Task: estimate the CHGNet 0.3.0 (machine-learned potential) result for SrCdO2 (P4/mmm).
Answer: elastic tensor component C$_{44}$ 9.63 GPa and ν$_H$ 0.362

Q: What does GGA-PBE give for Li2NaAs (Fm-3m)?
A: The elastic tensor component C$_{44}$ is 27.67 GPa, the ν$_H$ is 0.212, the longitudinal sound velocity v$_l$ (polycrystalline) is 4.885 km/s, the transverse sound velocity v$_t$ of the polycrystalline aggregate is 2.952 km/s and the Debye temperature Θ$_D$ from the average sound velocity is 379.7 K.

Q: What does PET-OMat-S (machine-learned potential) give for Co$_2$GeP (No. 187)?
A: The elastic tensor component C$_{44}$ is 119.7 GPa, the ν$_H$ is 0.335, the longitudinal sound velocity v$_l$ (polycrystalline) is 5.904 km/s, the transverse sound velocity v$_t$ of the polycrystalline aggregate is 2.942 km/s and the Debye temperature Θ$_D$ from the average sound velocity is 419.9 K.

Q: What does MACE-MPA-0 (machine-learned potential) give for N$_6$NbZr$_5$ (No. 164)?
A: The elastic tensor component C$_{44}$ is 145.6 GPa, the ν$_H$ is 0.304, the longitudinal sound velocity v$_l$ (polycrystalline) is 7.531 km/s, the transverse sound velocity v$_t$ of the polycrystalline aggregate is 3.997 km/s and the Debye temperature Θ$_D$ from the average sound velocity is 580.6 K.

Q: What does SevenNet-0 (machine-learned potential) give for Fe4CoNi3 (I4/mmm)?
A: The elastic tensor component C$_{44}$ is 82.07 GPa.

Task: estimate the GGA-PBE result for Ge$_2$SSe (No. 166).
Answer: elastic tensor component C$_{44}$ 63.33 GPa, ν$_H$ 0.198, longitudinal sound velocity v$_l$ (polycrystalline) 4.976 km/s, transverse sound velocity v$_t$ of the polycrystalline aggregate 3.055 km/s and Debye temperature Θ$_D$ from the average sound velocity 362.6 K

Experiment gives Cu (Fm-3m) a C44 of 75 GPa (cubic, single crystal, 298 K), a transverse speed of sound of 2.27 km/s (approximate) and a Debye temperature of 342 K (from elastic constants).
Task: estimate the GGA-PBE result for face-centered cubic copper.
Answer: elastic tensor component C$_{44}$ 78.46 GPa, transverse sound velocity v$_t$ of the polycrystalline aggregate 2.399 km/s and Debye temperature Θ$_D$ from the average sound velocity 350.4 K

Task: estimate the SevenNet-l3i5+D3(BJ) (machine-learned potential) result for BiSbSe$_2$Te (No. 160).
Answer: elastic tensor component C$_{44}$ 22.77 GPa

Q: What does MACE-MPA-0 (machine-learned potential) give for C$_8$GeSi$_7$ (No. 156)?
A: The elastic tensor component C$_{44}$ is 125.9 GPa.

Task: estimate the PET-OMat-S (machine-learned potential) result for Fe$_7$Ru (No. 187).
Answer: elastic tensor component C$_{44}$ 107.7 GPa, ν$_H$ 0.105, longitudinal sound velocity v$_l$ (polycrystalline) 5.381 km/s, transverse sound velocity v$_t$ of the polycrystalline aggregate 3.575 km/s and Debye temperature Θ$_D$ from the average sound velocity 526.8 K

Task: estimate the PBE+D3(BJ) result for GaIn$_2$Sb$_3$ (No. 119) (remark: doubtful).
Answer: elastic tensor component C$_{44}$ 27.33 GPa, ν$_H$ 0.293, calculated Vickers hardness (empirical relation) 3.149 GPa, longitudinal sound velocity v$_l$ (polycrystalline) 3.591 km/s, transverse sound velocity v$_t$ of the polycrystalline aggregate 1.942 km/s and Debye temperature Θ$_D$ from the average sound velocity 200.6 K

Task: estimate the Stillinger-Weber (force field) result for Cd2ZnSeTe2 (P3m1).
Answer: elastic tensor component C$_{44}$ 20.07 GPa, ν$_H$ 0.299, longitudinal sound velocity v$_l$ (polycrystalline) 3.710 km/s, transverse sound velocity v$_t$ of the polycrystalline aggregate 1.987 km/s and Debye temperature Θ$_D$ from the average sound velocity 212.8 K

Q: What does PET-OMAD-S (machine-learned potential) give for PtRu$_5$ (No. 187)?
A: The elastic tensor component C$_{44}$ is 125.2 GPa.

Task: estimate the GFN1-xTB (tight binding) result for In2PAs (P3m1).
Answer: elastic tensor component C$_{44}$ 15.70 GPa, ν$_H$ 0.360, calculated Vickers hardness (empirical relation) 2.791 GPa, longitudinal sound velocity v$_l$ (polycrystalline) 4.068 km/s, transverse sound velocity v$_t$ of the polycrystalline aggregate 1.902 km/s and Debye temperature Θ$_D$ from the average sound velocity 211.8 K

Q: What does MACE-MPA-0 (machine-learned potential) give for Cu$_3$NaO$_2$ (No. 166)?
A: The elastic tensor component C$_{44}$ is 5.95 GPa, the ν$_H$ is 0.458, the longitudinal sound velocity v$_l$ (polycrystalline) is 4.147 km/s, the transverse sound velocity v$_t$ of the polycrystalline aggregate is 1.155 km/s and the Debye temperature Θ$_D$ from the average sound velocity is 159.8 K.

When Si (Fd-3m) is measured, the Poisson's ratio is 0.279, the transverse speed of sound is 5.4 km/s and the Debye temperature is 645 K (single crystal, 280 K). When Si (cubic, Fd-3m) is measured, the Knoop hardness is 1150 kgf/mm², or 11.28 GPa (298 K). When Si (diamond structure, Fd-3m) is measured, the longitudinal speed of sound is 8433 m/s, or 8.433 km/s.
Task: estimate the GFN1-xTB (tight binding) result for 4H-Si (P63/mmc).
Answer: elastic tensor component C$_{44}$ 37.98 GPa, ν$_H$ 0.269, calculated Vickers hardness (empirical relation) 6.906 GPa, longitudinal sound velocity v$_l$ (polycrystalline) 8.257 km/s, transverse sound velocity v$_t$ of the polycrystalline aggregate 4.645 km/s and Debye temperature Θ$_D$ from the average sound velocity 549.1 K

Experimentally, Pd (Fm-3m) has a C44 of 71.73 GPa (fcc, single crystal, 300 K, adiabatic).
Task: estimate the GGA-PBE result for Pd (Fm-3m).
Answer: elastic tensor component C$_{44}$ 63.23 GPa

Q: What does GGA-PBE give for Cd2HgS2Se (P3m1)?
A: The elastic tensor component C$_{44}$ is 13.52 GPa.

Task: estimate the MACE-MPA-0 (machine-learned potential) result for Fe$_2$Ni$_2$Ru (No. 166).
Answer: elastic tensor component C$_{44}$ 61.29 GPa

Task: estimate the PET-MAD-S 1.6 (machine-learned potential) result for Ge$_4$Ru$_3$Si (No. 156).
Answer: elastic tensor component C$_{44}$ 28.82 GPa, ν$_H$ 0.361, longitudinal sound velocity v$_l$ (polycrystalline) 4.811 km/s, transverse sound velocity v$_t$ of the polycrystalline aggregate 2.244 km/s and Debye temperature Θ$_D$ from the average sound velocity 289.1 K

Q: What does PET-OMAD-S (machine-learned potential) give for Ag$_6$TlZn (No. 123)?
A: The elastic tensor component C$_{44}$ is 33.54 GPa.

Q: What does SevenNet-0+D3(BJ) (machine-learned potential) give for BiNaO$_6$Sn$_2$ (No. 123)?
A: The elastic tensor component C$_{44}$ is 63.69 GPa, the ν$_H$ is 0.289, the longitudinal sound velocity v$_l$ (polycrystalline) is 6.051 km/s, the transverse sound velocity v$_t$ of the polycrystalline aggregate is 3.294 km/s and the Debye temperature Θ$_D$ from the average sound velocity is 461.6 K.

Q: What does MACE-MPA-0 (machine-learned potential) give for AlB$_2$InN$_4$ (No. 115)?
A: The elastic tensor component C$_{44}$ is 112.0 GPa, the ν$_H$ is 0.287, the longitudinal sound velocity v$_l$ (polycrystalline) is 8.604 km/s, the transverse sound velocity v$_t$ of the polycrystalline aggregate is 4.700 km/s and the Debye temperature Θ$_D$ from the average sound velocity is 746.1 K.

Task: estimate the MACE-MPA-0 (machine-learned potential) result for MgZnZr2O6 (R3).
Answer: elastic tensor component C$_{44}$ 62.30 GPa, ν$_H$ 0.293, longitudinal sound velocity v$_l$ (polycrystalline) 6.709 km/s, transverse sound velocity v$_t$ of the polycrystalline aggregate 3.631 km/s and Debye temperature Θ$_D$ from the average sound velocity 525.7 K

Q: What does SevenNet-0 (machine-learned potential) give for ScInGa2O6 (R3)?
A: The elastic tensor component C$_{44}$ is 63.50 GPa, the ν$_H$ is 0.335, the longitudinal sound velocity v$_l$ (polycrystalline) is 6.775 km/s, the transverse sound velocity v$_t$ of the polycrystalline aggregate is 3.371 km/s and the Debye temperature Θ$_D$ from the average sound velocity is 502.1 K.

Task: estimate the PET-OMat-S (machine-learned potential) result for AsCuFeSb (No. 156).
Answer: elastic tensor component C$_{44}$ 20.22 GPa, ν$_H$ 0.361, longitudinal sound velocity v$_l$ (polycrystalline) 4.054 km/s, transverse sound velocity v$_t$ of the polycrystalline aggregate 1.891 km/s and Debye temperature Θ$_D$ from the average sound velocity 247.0 K

As measured, Fe (Im-3m) has a longitudinal speed of sound of 5.85 km/s (293 K, isotropic solid) and a transverse speed of sound of 3.23 km/s (293 K, isotropic solid). As measured, Fe (α, Im-3m) has a Debye temperature of 467 K (bulk). As measured, Fe (α, bcc, Im-3m) has a Poisson's ratio of 0.29.
Task: estimate the GGA-PBE result for Fe (iron) (No. 225) (remark: doubtful).
Answer: elastic tensor component C$_{44}$ 241.9 GPa, ν$_H$ 0.249, longitudinal sound velocity v$_l$ (polycrystalline) 7.571 km/s, transverse sound velocity v$_t$ of the polycrystalline aggregate 4.379 km/s and Debye temperature Θ$_D$ from the average sound velocity 664.2 K

Q: What does PET-MAD-S 1.6+D3(BJ) (machine-learned potential) give for GaIn$_3$S$_2$Se$_2$ (No. 156)?
A: The elastic tensor component C$_{44}$ is 9.71 GPa.

Q: What does PET-OMat-S+D3(BJ) (machine-learned potential) give for CaLiSb (No. 129)?
A: The elastic tensor component C$_{44}$ is 32.05 GPa, the ν$_H$ is 0.200, the longitudinal sound velocity v$_l$ (polycrystalline) is 4.547 km/s, the transverse sound velocity v$_t$ of the polycrystalline aggregate is 2.784 km/s and the Debye temperature Θ$_D$ from the average sound velocity is 318.6 K.

Q: What does EAM (force field) give for FeNi$_2$Pd (No. 123)?
A: The elastic tensor component C$_{44}$ is 82.18 GPa, the ν$_H$ is 0.340, the longitudinal sound velocity v$_l$ (polycrystalline) is 4.776 km/s, the transverse sound velocity v$_t$ of the polycrystalline aggregate is 2.351 km/s and the Debye temperature Θ$_D$ from the average sound velocity is 340.9 K.

Task: estimate the Stillinger-Weber (force field) result for Cd$_4$HgS$_5$ (No. 156).
Answer: elastic tensor component C$_{44}$ 34.49 GPa

Task: estimate the SevenNet-l3i5 (machine-learned potential) result for CoPtGe2Si2 (R-3m).
Answer: elastic tensor component C$_{44}$ 18.26 GPa